1. Ta3C2 (R-3m): PBEsol + SOC superconducting gap 0.020 meV, London penetration depth 46 nm, coherence length 5300 nm, Sommerfeld coefficient with phonon enhancement 4.1 mJ/(K² mol of formula units), states of both spins at Fermi level 0.26 per eV per atom, plasma energy 5.0 eV
2. Ru2Y5 (C2/c): r²SCAN superconducting gap 0.12 meV, London penetration depth 130 nm, coherence length 250 nm, Sommerfeld coefficient with phonon enhancement 19 mJ/(K² mol of formula units), states of both spins at Fermi level 0.75 per eV per atom, plasma energy 1.8 eV
3. Ti3SiC (Cmcm): r²SCAN superconducting gap 0.071 meV, London penetration depth 60 nm, coherence length 730 nm, Sommerfeld coefficient with phonon enhancement 11 mJ/(K² mol of formula units), states of both spins at Fermi level 0.64 per eV per atom, plasma energy 3.9 eV
4. C11b CuZr2: r²SCAN superconducting gap 0.089 meV, London penetration depth 63 nm, coherence length 730 nm, Sommerfeld coefficient with phonon enhancement 5.4 mJ/(K² mol of formula units), states of both spins at Fermi level 0.51 per eV per atom, plasma energy 3.8 eV
5. MgLa3O (Pm-3m): r²SCAN superconducting gap 0.066 meV, London penetration depth 54 nm, coherence length 1200 nm, Sommerfeld coefficient with phonon enhancement 12 mJ/(K² mol of formula units), states of both spins at Fermi level 0.71 per eV per atom, plasma energy 4.4 eV
6. NbV2C2 (R-3m): r²SCAN superconducting gap 0.073 meV, London penetration depth 49 nm, coherence length 910 nm, Sommerfeld coefficient with phonon enhancement 8.2 mJ/(K² mol of formula units), states of both spins at Fermi level 0.50 per eV per atom, plasma energy 4.8 eV
7. RhThSi3 (I4mm): r²SCAN superconducting gap 0.097 meV, London penetration depth 59 nm, coherence length 880 nm, Sommerfeld coefficient with phonon enhancement 5.3 mJ/(K² mol of formula units), states of both spins at Fermi level 0.32 per eV per atom, plasma energy 4.0 eV
8. SrCuSn2 (Cmcm): PBEsol + SOC superconducting gap 0.092 meV, London penetration depth 55 nm, coherence length 1100 nm, Sommerfeld coefficient with phonon enhancement 5.0 mJ/(K² mol of formula units), states of both spins at Fermi level 0.35 per eV per atom, plasma energy 4.4 eV
9. ZrTa3C4 (Pm-3m): r²SCAN superconducting gap 1.4 meV, gap spread 39 %, London penetration depth 37 nm, coherence length 74 nm, Sommerfeld coefficient with phonon enhancement 9.9 mJ/(K² mol of formula units), states of both spins at Fermi level 0.29 per eV per atom
10. PbAgLi2 (F-43m): r²SCAN superconducting gap 0.061 meV, London penetration depth 37 nm, coherence length 2500 nm, Sommerfeld coefficient with phonon enhancement 3.6 mJ/(K² mol of formula units), states of both spins at Fermi level 0.26 per eV per atom, plasma energy 6.4 eV
11. Ga6Zr10C (P-31m): r²SCAN superconducting gap 0.49 meV, gap spread 47 %, London penetration depth 110 nm, coherence length 59 nm, Sommerfeld coefficient with phonon enhancement 50 mJ/(K² mol of formula units), states of both spins at Fermi level 0.75 per eV per atom
12. Sc3AgGa5 (P-62m): r²SCAN superconducting gap 1.0 meV, gap spread 80 %, London penetration depth 86 nm, coherence length 39 nm, Sommerfeld coefficient with phonon enhancement 22 mJ/(K² mol of formula units), states of both spins at Fermi level 0.57 per eV per atom